| Compound | Symmetry | Theory | Result |
|---|---|---|---|
| Co2BaS3 | Cmcm | r2SCAN | elastic stiffness constant C44 15.9 GPa; elastic stiffness constant C55 20.6 GPa; elastic stiffness constant C66 11.3 GPa |
| LiCaGe2 | Pnma | r2SCAN | elastic stiffness constant C44 31.0 GPa; elastic stiffness constant C55 33.3 GPa; elastic stiffness constant C66 41.1 GPa |
| Ru2Ba3LiO9 | Cmcm | r2SCAN | elastic stiffness constant C44 32.3 GPa; elastic stiffness constant C55 34.4 GPa; elastic stiffness constant C66 50.8 GPa |
| alpha-Sr3P2O8 | - | r2SCAN | elastic stiffness constant C11 159 GPa; elastic stiffness constant C12 65.9 GPa; elastic stiffness constant C13 55.0 GPa; elastic stiffness constant C33 201 GPa; elastic stiffness constant C44 47.2 GPa; elastic stiffness constant C14 -10.7 GPa |
| Ag2PdS2O8 | P-1 | r2SCAN | elastic stiffness constant C44 12.1 GPa; elastic stiffness constant C55 7.1 GPa; elastic stiffness constant C66 5.3 GPa; elastic stiffness constant C14 -7.1 GPa; elastic stiffness constant C15 8.5 GPa; elastic stiffness constant C16 5.3 GPa |
| Au2IrMg8 | C2/m | r2SCAN | elastic stiffness constant C46 -0.2 GPa |
| GaPt4V5 | P4/mmm | r2SCAN | elastic stiffness constant C11 428 GPa; elastic stiffness constant C12 26.3 GPa; elastic stiffness constant C13 129 GPa; elastic stiffness constant C33 348 GPa; elastic stiffness constant C44 151 GPa; elastic stiffness constant C66 55.8 GPa |
| MgSc3N | P21/m | r2SCAN | elastic stiffness constant C46 -15.4 GPa |
| Cu3Ga2(SeO3)6 | P21/c | r2SCAN | elastic stiffness constant C46 -1.3 GPa |
| Y4Sb2AsTe | P2/m | r²SCAN+rVV10 | elastic stiffness constant C46 21.2 GPa |
| CuAuZn4 | C2/m | r2SCAN | elastic stiffness constant C11 187 GPa; elastic stiffness constant C12 102 GPa; elastic stiffness constant C13 81.5 GPa; elastic stiffness constant C22 177 GPa; elastic stiffness constant C23 87.7 GPa; elastic stiffness constant C33 194 GPa |
| NiYSi3 | Cmmm | r2SCAN | elastic stiffness constant C44 90.5 GPa; elastic stiffness constant C55 79.5 GPa; elastic stiffness constant C66 103 GPa |
| Pt2CuZn | Cmmm | r2SCAN | elastic stiffness constant C44 97.1 GPa; elastic stiffness constant C55 60.5 GPa; elastic stiffness constant C66 96.4 GPa |
| BiY5P4 | R-3m | r2SCAN | elastic stiffness constant C11 147 GPa; elastic stiffness constant C12 43.2 GPa; elastic stiffness constant C13 56.5 GPa; elastic stiffness constant C33 142 GPa; elastic stiffness constant C44 66.2 GPa; elastic stiffness constant C14 17.4 GPa |
| BaMoO3(SeO3) | P21/c | r2SCAN | elastic stiffness constant C46 -4.1 GPa |
| C14H32N6 | P-1 | r²SCAN+rVV10 | elastic stiffness constant C24 3.7 GPa; elastic stiffness constant C25 1.9 GPa; elastic stiffness constant C26 3.0 GPa; elastic stiffness constant C34 6.5 GPa; elastic stiffness constant C35 1.8 GPa; elastic stiffness constant C36 -2.1 GPa |